Q: What does r²SCAN give for tetragonal CaBiO2Br in I4mm (remark: without LO-TO splitting)?
A: The highest phonon wavenumber at q = 0 (without LO–TO splitting) is 468 cm⁻¹.